Computed values

1. NaYbS2 (space group R-3m, rhombohedral), H_i^×, 28-atom host supercell: r²SCAN largest shift of a host atom 0.122 Å
2. Ta3Nb2Si2C3 (space group Imm2): PET-MAD-S 1.6 (machine-learned potential) highest zone-centre vibration of the computed cell 624.4 cm⁻¹